1. orthorhombic Nb3ReSn4W4 (Amm2): HSE06 density of states within about 0.4 eV of the Fermi level 0.418 states/eV per atom
2. orthorhombic O4PtZn2 (Imma), Imma-ordered, unlike-pair fraction 62%: PBEsol density of states within about 0.4 eV of the Fermi level 0.504 states/eV per atom, energy relative to the Cmmm order 336.4 meV/atom
3. monoclinic AgAuCu4 (C2/m): PBEsol density of states within about 0.4 eV of the Fermi level 0.283 states/eV per atom
4. trigonal FeMn2Ni9 (P-3m1): PBEsol density of states within about 0.4 eV of the Fermi level 0.937 states/eV per atom, spin polarisation near the Fermi level -3.02 %, largest spin moment on one atom 3.157 μB
5. Sn3Si5C8 (P3m1), on the lattice of Ge3Si5C8: OFR2 density of states within about 0.4 eV of the Fermi level 0.201 states/eV per atom
6. Ge5Si10C (P3m1): AM05 density of states within about 0.4 eV of the Fermi level 0.077 states/eV per atom
7. orthorhombic Au2V (Cmcm): LDA density of states within about 0.4 eV of the Fermi level 0.942 states/eV per atom, largest spin moment on one atom 1.883 μB
8. Ag9InSn2 (P-6m2), +1.5% biaxial strain in the (0001) plane: PBEsol density of states within about 0.4 eV of the Fermi level 0.302 states/eV per atom, mean in-plane stress, positive in tension 2.041 GPa
9. rhombohedral PdPt3Se8 (R-3m), sheared by +5.4% between the [11-20] and [0001] axes: rev-vdW-DF2 density of states within about 0.4 eV of the Fermi level 0.218 states/eV per atom, energy relative to the unstrained cell 0.968 meV/atom, shear stress 0.250 GPa
10. In5AlN4As2 (P3m1): PBEsol density of states within about 0.4 eV of the Fermi level 0.179 states/eV per atom
11. orthorhombic AgAu2CaIn3Y2 (Amm2): HSE06 density of states within about 0.4 eV of the Fermi level 0.385 states/eV per atom
12. tetragonal GaRu2V (P42/mmc): MS0 (remark: doubtful) density of states within about 0.4 eV of the Fermi level 0.310 states/eV per atom
13. trigonal CCr4Ge2N (P-3m1), treated as non-magnetic: r²SCAN density of states within about 0.4 eV of the Fermi level 0.974 states/eV per atom, energy relative to the ferromagnetic start 294.8 meV per Cr atom
14. rhombohedral Hf3O8V (R-3m): PBEsol density of states within about 0.4 eV of the Fermi level 0.194 states/eV per atom, spin polarisation near the Fermi level 99.97 %, largest spin moment on one atom 1.065 μB
15. Co2PdPtNi5 (P-1), P-1 order with 100% unlike pairs: HSE06 (remark: doubtful: the cells may be in different spin or electronic states, so their differences needn't come from the stated change) density of states within about 0.4 eV of the Fermi level 0.301 states/eV per atom, spin polarisation near the Fermi level -34.24 %, largest spin moment on one atom 2.248 μB
16. anticotunnite magnesium germanide, +1.6% biaxial strain in (001), no Poisson relaxation: AM05 density of states within about 0.4 eV of the Fermi level 0.227 states/eV per atom
17. trigonal Hf4Se8Te2Zr (P3m1): LDA density of states within about 0.4 eV of the Fermi level 0.198 states/eV per atom
18. tetragonal Co8Sn (I4/mmm), ferromagnetic: LDA density of states within about 0.4 eV of the Fermi level 1.134 states/eV per atom, spin polarisation near the Fermi level -40.05 %, largest spin moment on one atom 1.398 μB
19. monoclinic NiPtTa (C2/m), pressure: 1.5 GPa: PBEsol density of states within about 0.4 eV of the Fermi level 0.504 states/eV per atom
20. hexagonal Se8VW3 (P-6m2), +1.6% biaxial strain in (10-10), no Poisson relaxation: rev-vdW-DF2 density of states within about 0.4 eV of the Fermi level 0.198 states/eV per atom, spin polarisation near the Fermi level -14.23 %, largest spin moment on one atom 0.862 μB, energy relative to the unstrained cell 3.637 meV/atom, mean in-plane stress, positive in tension 1.776 GPa
21. trigonal Cu3In4Ni5 (P3m1): SCAN density of states within about 0.4 eV of the Fermi level 0.543 states/eV per atom
22. trigonal Au3C6N6NaPd (P312), pressure: 4 GPa: r²SCAN (remark: doubtful: the average over energy may be far from the value at the Fermi level itself, and can even change the other way) density of states within about 0.4 eV of the Fermi level 0.331 states/eV per atom
23. trigonal SSe7V4 (P3m1), treated as non-magnetic: rSCAN density of states within about 0.4 eV of the Fermi level 0.644 states/eV per atom
24. TiCr2AlC2 (P63/mmc), at 10 GPa: r²SCAN density of states within about 0.4 eV of the Fermi level 0.512 states/eV per atom, spin polarisation near the Fermi level 32.49 %, largest spin moment on one atom 1.589 μB